Calculated properties

Ca5Si2O8(CO3) (P21/c), interstitial Si | HSE (remark: further charges may be stable) | (4+/2+) CTL above the VBM: 2.16 eV | (4+/2+) CTL below the CBM: 4.23 eV | (2+/0) CTL above the VBM: 3.80 eV | (2+/0) CTL below the CBM: 2.59 eV